First-principles data

With PET-OMat-S (machine-learned potential), we obtain for Hf4CN3 [C2/m] a Debye temperature from elastic constants of 486.0 K.

Calculations on Ta3AsP2 [Imm2] with SevenNet-0 (machine-learned potential) yield a Debye temperature from elastic constants of 305.0 K.

Calculations on CrFeC2 [P-6m2] with PET-OMat-S (machine-learned potential) yield a Debye temperature from elastic constants of 618.4 K.

With MACE-MPA-0 (machine-learned potential), we obtain for GaBiSb2Se6 [P1] ((1,1) superlattice) a Debye temperature from elastic constants of 110.6 K.

Calculations on TaWGeSi3 [Cm] with PET-MAD-S 1.6 (machine-learned potential) yield a Debye temperature from elastic constants of 506.5 K.

Calculations on AlInMnNi [P4mm] ((1,1) superlattice) with PET-OMat-S (machine-learned potential) yield a Debye temperature from elastic constants of 383.1 K.

With SevenNet-l3i5+D3(BJ) (machine-learned potential), we obtain for HfZrTiSnO8 [P2] (1 + 1 superlattice) a Debye temperature from elastic constants of 375.3 K.

With revPBE, we obtain for CuAu-ordered Ga2SbAs ((1,1) superlattice) (remark: doubtful) a Debye temperature from elastic constants of 266.8 K.